| compound | case | functional | remark | result |
|---|---|---|---|---|
| Cd-doped Ge (Fd-3m, 3.12 at.% substitutional Cd, 1.4×10²¹ cm⁻³) | periodic array of neutral dopants, at the undoped r2SCAN lattice, no spin-orbit coupling, conduction band edge taken at L | TASK on r2SCAN geometries | the same calculation in HSE06 missed its lab check; the band edge that is followed isn't the host's outermost in this method | calculated bandgap shift upon doping, measured between the host-like band edges -0.312 eV |
| InN:Sn (P6₃mc) with [Sn] = 4.5×10²⁰ cm⁻³ (1.39% of In sites) | periodic array of neutral dopants, at the undoped r2SCAN lattice, no spin-orbit coupling | LAK on r2SCAN geometries | the same calculation in HSE06 missed its lab check | calculated bandgap shift upon doping, measured between the host-like band edges -0.018 eV |
| BAs (F-43m) with C on 3.12% of the As sites (1.1×10²¹ cm⁻³) | periodic array of neutral dopants, at the undoped r2SCAN lattice, no spin-orbit coupling | TASK on r2SCAN geometries | the same calculation in HSE06 missed its lab check | calculated bandgap shift upon doping, measured between the host-like band edges -0.001 eV |
| AlSb (space group F-43m) doped with O to 1.1×10²¹ cm⁻³ (6.25% substitution of Sb) | periodic array of neutral dopants, at the undoped r2SCAN+rVV10 lattice, site symmetry 3m, no spin-orbit coupling | HSE06 on r2SCAN geometries | not checked against measurements; other states lie between the host-like edges | calculated bandgap shift upon doping, measured between the host-like band edges 0.082 eV; calculated occupied–unoccupied gap of the doped cell on the sampled k-grid 0.122 eV |
| α-Ga$_{2}$O$_{3}$:In (R-3c) with In_Ga on 3.12% of Ga sites, 1.3×10²¹ cm⁻³ | periodic array of neutral dopants, at the undoped r2SCAN lattice, no spin-orbit coupling | LAK on r2SCAN geometries | the same calculation in HSE06 missed its lab check | calculated bandgap shift upon doping, measured between the host-like band edges 0.012 eV |
| InAlP2 (P-4m2) with Cd on 3.12% of the In sites (3.4×10²⁰ cm⁻³) | ordered alloy, periodic array of neutral dopants, at the undoped r2SCAN lattice, no spin-orbit coupling | r²SCAN | the same calculation in HSE06 missed its lab check | calculated bandgap shift upon doping, measured between the host-like band edges -0.041 eV |
| InAs (F-43m) with Zr on 3.12% of the In sites (5.6×10²⁰ cm⁻³) | periodic array of neutral dopants, at the undoped r2SCAN+rVV10 lattice, site symmetry 222, no spin-orbit coupling | r²SCAN | the same calculation in HSE06 missed its lab check; another form is close in energy, and other methods may prefer it; dopant states pin the Fermi level, so the carrier count is an estimate | calculated bandgap shift upon doping, measured between the host-like band edges 0.190 eV |
| ZnSe (F-43m) with Al on 6.25% of the Zn sites (1.4×10²¹ cm⁻³) | periodic array of neutral dopants, at the undoped r2SCAN lattice, no spin-orbit coupling | LAK on r2SCAN geometries | the same calculation in HSE06 missed its lab check | calculated bandgap shift upon doping, measured between the host-like band edges 0.023 eV |
| cubic BN (F-43m) with O on 1.56% of the N sites (1.3×10²¹ cm⁻³) | periodic array of neutral dopants, at the undoped r2SCAN lattice, no spin-orbit coupling | r²SCAN | the same calculation in HSE06 missed its lab check | calculated bandgap shift upon doping, measured between the host-like band edges -0.044 eV |
| C-doped AlP (F-43m, 7.6×10²⁰ cm⁻³, 3.12% of P sites substituted) | periodic array of neutral dopants, at the undoped r2SCAN lattice, no spin-orbit coupling | HSE06 on r2SCAN geometries | this method missed its lab check | calculated bandgap shift upon doping, measured between the host-like band edges -0.035 eV |
| AlP (space group F-43m) doped with S to 1.5×10²¹ cm⁻³ (6.25% substitution of P) | periodic array of neutral dopants, at the undoped r2SCAN lattice, no spin-orbit coupling | LAK on r2SCAN geometries | the same calculation in HSE06 missed its lab check | calculated bandgap shift upon doping, measured between the host-like band edges 0.050 eV |
| γ-polytype InSe (R3m) where As occupies 3.12% of the Se sites, dopant density 5.3 × 10²⁰ cm⁻³ | bulk layered crystal, periodic array of neutral dopants, site beside 3 In (in its layer's lower half, along z), at the undoped r2SCAN+rVV10 lattice, site symmetry 3m, no spin-orbit coupling | r2SCAN on r2SCAN+rVV10 geometries | the same calculation in HSE06 missed its lab check; another form is close in energy, and other methods may prefer it | calculated bandgap shift upon doping, measured between the host-like band edges -0.078 eV |
| InGaZnO4 (R3m) with La on 6.25% of the Ga sites (7.7×10²⁰ cm⁻³) | crystal with Ga and Zn in separate layers, periodic array of neutral dopants, at the undoped r2SCAN lattice, no spin-orbit coupling | r²SCAN | the same calculation in HSE06 missed its lab check | calculated bandgap shift upon doping, measured between the host-like band edges 0.081 eV |
| cubic BN (F-43m) with Ge on 3.12% of the B sites (2.7×10²¹ cm⁻³) | periodic array of neutral dopants, at the undoped r2SCAN lattice, no spin-orbit coupling | LAK on r2SCAN geometries | the same calculation in HSE06 missed its lab check | calculated bandgap shift upon doping, measured between the host-like band edges -0.195 eV |
| P-4m2 phase of GaAlAs$_{2}$ with sulfur substituted for 1.56% of its arsenic atoms (3.4×10²⁰ dopants per cm³) | ordered alloy, periodic array of neutral dopants, at the undoped r2SCAN lattice, no spin-orbit coupling | LAK on r2SCAN geometries | the same calculation in HSE06 missed its lab check | calculated bandgap shift upon doping, measured between the host-like band edges -0.024 eV |
| Mn-doped 4H-SiC (P6₃mc, 1.56% of Si sites substituted, 7.6×10²⁰ cm⁻³) | periodic array of neutral dopants, site beside 4 C (quasi-cubic), at the undoped r2SCAN lattice, site symmetry 3m, no spin-orbit coupling | TASK on r2SCAN geometries | not checked against measurements; another form is close in energy, and other methods may prefer it | calculated bandgap shift upon doping, measured between the host-like band edges 0.064 eV |
| wz-CdSe (P6_3mc) with 2.78% I substitution on the Se sublattice, 4.9×10²⁰ cm⁻³ | periodic array of neutral dopants, at the undoped r2SCAN+rVV10 lattice, no spin-orbit coupling | HSE06 on r2SCAN geometries | this method missed its lab check | calculated bandgap shift upon doping, measured between the host-like band edges -0.034 eV |
| heavily titanium-doped GaN (P63mc, 6.25% of the gallium replaced, 2.7×10²¹ dopant atoms/cm³) | periodic array of neutral dopants, at the undoped r2SCAN lattice, site symmetry m, no spin-orbit coupling | r²SCAN | the same calculation in HSE06 missed its lab check; another form is close in energy, and other methods may prefer it; dopant states pin the Fermi level, so the carrier count is an estimate | calculated bandgap shift upon doping, measured between the host-like band edges 0.198 eV |
| Se-doped AlP (F-43m, 3.8×10²⁰ cm⁻³, 1.56% of P sites substituted) | periodic array of neutral dopants, at the undoped r2SCAN lattice, no spin-orbit coupling | LAK on r2SCAN geometries | the same calculation in HSE06 missed its lab check | calculated bandgap shift upon doping, measured between the host-like band edges -0.005 eV |
| 2H-MoSe$_{2}$:P (P63/mmc, [P] = 3.2×10²⁰ cm⁻³, 1% of Se sites) | bulk layered crystal, periodic array of neutral dopants, at the undoped r2SCAN+rVV10 lattice, no spin-orbit coupling | TASK on r2SCAN+rVV10 geometries | the same calculation in HSE06 missed its lab check | calculated bandgap shift upon doping, measured between the host-like band edges -0.055 eV |
| arsenic-doped diamond (Fd-3m, 0.781% of C sites substituted, 1.4×10²¹ cm⁻³) | periodic array of neutral dopants, at the undoped r2SCAN lattice, no spin-orbit coupling | LAK on r2SCAN geometries | the same calculation in HSE06 missed its lab check | calculated bandgap shift upon doping, measured between the host-like band edges -0.136 eV |